Th9PuO20 in P-1 / r2SCAN+U / magnetization M 0.13 μB per atom
orthorhombic Ti₆Co₅ in Cmmm / DFT-r2SCAN / magnetization M 0.22 μB per atom
tetragonal Co₅InAl₄ in P4/mmm / DFT-r2SCAN / magnetization M 0.00 μB per atom
rhombohedral EuZr(BO₃)₂ in R3̄ / DFT-r2SCAN / magnetization M 0.70 μB per atom